When the (100) facet of tetragonal In4Sn [P4/nbm] (12.9 Å film) is calculated with HSE (remark: doubtful: it includes the strain energy of another functional's geometry), the E_surf is 0.5 J m⁻².

When the (110) facet of cubic IrMn3Si [P2_13] (8.8 Å film) is calculated with r²SCAN (remark: doubtful), the WF is 4.3 eV.

When monoclinic Ni3Pt4Ta2 [C2/m] is calculated with PET-OMat-S (machine-learned potential), the bulk modulus B is 241 GPa.

When K2H2VOF5 [C2/c] is calculated with SOGGA11, the highest spin moment of any atom is 1.827 Bohr magnetons.

We ran PET-OMat-S (machine-learned potential) on monoclinic AlNa2ScSe3Te [C2/m] and found that its VRH shear modulus G is 24.01 GPa, its Young's modulus E in the Hill approximation is 59.94 GPa, its maximum zone-centre phonon frequency ω_max of the modelled cell is 325.7 cm⁻¹, its enthalpy of mixing ΔH_mix from the P2/m end members Na2AlScTe4 and Na2AlScSe4 is 22.45 meV per atom, its polycrystalline Poisson's ratio ν (Hill average) is 0.248 and its longitudinal wave velocity of the polycrystalline aggregate is 4.173 km s⁻¹.

When a sheet of VSn3SSe7 [Cm] (2 layers) is calculated with r2SCAN+D3(BJ) (remark: doubtful), the WF is 5.8 eV.

When the (0001) facet of rhombohedral Ga4Mn3 [R-3m] (6.5 Å film) is calculated with PBEsol+DMFT, the largest paramagnetic-state d-shell local moment at long times is 2.899 Bohr magnetons and the highest instantaneous on-site magnetic moment of the d electrons is 3.202 Bohr magnetons.

We ran SevenNet-l3i5 (machine-learned potential) on a Rh-for-Ir substitution (RhIr) in cubic HfIr2Mn [Fm-3m] (1 in 16) and found that its energy of substitution is -0.3 eV.

When a neutral Zn vacancy (VZn) in monoclinic Al3La2Zn2 [P2_1/m] (28-atom cell, from the pure elements) is calculated with DFT-LDA (remark: doubtful: it includes the strain energy of another functional's geometry), the ΔEf is 1.5 eV.

When the (001) facet of monoclinic Au6HfPd2 [C2/m] (12.3 Å film) is calculated with HSE, the electronic DOS in a window of about ±0.2 eV centered on the Fermi energy is 0.293 states/eV per atom.

We ran r²SCAN on rhombohedral KScSeTe [R3m] and found that its a-axis length is 4.146 Å and its lattice parameter c is 23.61 Å.

We ran HISS on the (11-20) facet of hexagonal Sc3Zr [P-6m2] (8.1 Å film) (remark: doubtful: it includes the strain energy of another functional's geometry) and found that its E_surf is 1.4 J m⁻².

When the (100) facet of orthorhombic AlCaZn [Imm2] (4.5 Å film) is calculated with r²SCAN (remark: doubtful), the electronic DOS in a window of about ±0.2 eV centered on the Fermi energy is 0.556 states/eV per atom.

We ran HSE on the (100) facet of tetragonal ordered Ta0.125Nb0.875 [I4/mmm] (6.9 Å film) (remark: doubtful: it includes the strain energy of another functional's geometry) and found that its E_surf is 2.3 J m⁻².

When a neutral Ba vacancy (14-fold site) in Ba6Ag5Ga [C2/m] (24-atom cell, from the pure elements) is calculated with PET-OMat-S (machine-learned potential) (remark: doubtful: the cell, or its vacuum, may be too small for this result), the ΔEf is 0.8 eV.

When Ni3Sn-type InTi3 is calculated with v2-sregTM (remark: doubtful: the average over energy may be far from the value at the Fermi level itself, and can even change the other way), the electronic DOS in a window of about ±0.4 eV centered on the Fermi energy is 1.219 states/eV per atom.

We ran r2SCAN+rVV10 on a Cd-for-In substitution (CdIn) in tetragonal Ba3ClInSe4 [I4/mcm] (1 in 4) and found that its theoretical largest eigenvalue gap in the neighborhood of the Fermi level is 2.795 eV and its theoretical E_LUMO − E_HOMO is 0.000 eV.

We ran r²SCAN on Zn15CdS10Te6 [P3m1] (middle pair) and found that its theoretical largest eigenvalue gap in the neighborhood of the Fermi level is 0.680 eV and its theoretical E_LUMO − E_HOMO is 0.680 eV.

We ran DFT-LDA on a nanosheet of monoclinic ordered BiSbSe1.5Te1.5 [P2/m] (2 layers) and found that its ionization potential is 5.4 eV.

We ran r²SCAN on a neutral O self-interstitial (O(i)) in tetragonal IrMnO4 [I4_1md] (24-atom cell) and found that its theoretical E_LUMO − E_HOMO is 0.077 eV.

We ran GGA-PBEsol on orthorhombic BiNbTi6 [Amm2] and found that its electronic DOS in a window of about ±0.4 eV centered on the Fermi energy is 1.224 states/eV per atom, its VRH shear modulus G is 39.16 GPa, its Young's modulus E in the Hill approximation is 105.7 GPa, its polycrystalline Poisson's ratio ν (Hill average) is 0.349, its longitudinal wave velocity of the polycrystalline aggregate is 4.923 km s⁻¹ and its transverse elastic wave velocity in the polycrystal is 2.369 km s⁻¹.

We ran DFT-LDA on orthorhombic Au3Pd5 [Cmmm] and found that its electronic DOS in a window of about ±0.4 eV centered on the Fermi energy is 1.138 states/eV per atom.

When the (100) facet of tetragonal AgFSrTe [P4/nmm] (8.6 Å film) is calculated with r²SCAN, the ionization potential is 3.3 eV.

We ran PBEsol+DMFT on tetragonal Ga4InRhY [P4/mmm] and found that its largest paramagnetic-state d-shell local moment at long times is 0.000 Bohr magnetons and its highest instantaneous on-site magnetic moment of the d electrons is 1.159 Bohr magnetons.